- Sc₃ZrGe₂C₂ (P3m1), substitutional Ti on the Zr site, 1/4 substitution: r2SCAN substitutional energy 0.07 eV
- Sc₂Rh₃Sn₂ (R3m), substitutional Si on the Sn site (11-fold site), 1/8 substitution: TM (remark: doubtful: it includes the strain energy of another functional's geometry) substitutional energy 0.39 eV
- NiAs-type cobalt monoantimonide (P6₃/mmc), substitutional Bi on the Sb site, 1/16 substitution: PBEsol substitutional energy 0.82 eV
- Ti₆NO (R-3), substitutional F on the O site, 1/4 substitution: LDA (remark: doubtful: it includes the strain energy of another functional's geometry) substitutional energy 2.42 eV